DFT results

The recoil ejection of Hf from the surface of amorphous HfO2 (6.7 OH per nm²) after substitution of Cl for OH at 1.7 per nm² (kick along the outward normal to Hf, 6 Hf-O and 1 Hf-Cl bonds to the surface, 3.57 Å below the highest atom, 1.19 nm² cell at 0 K) was studied in r²SCAN molecular dynamics (remark: not checked against measurements; may be off, as the trajectory didn't conserve energy well; a learned potential made the glass), where its estimated outward kinetic energy Ek retained by HfCl(OH)3 after ejection by a recoil of 12.68 eV equals 0.05 eV.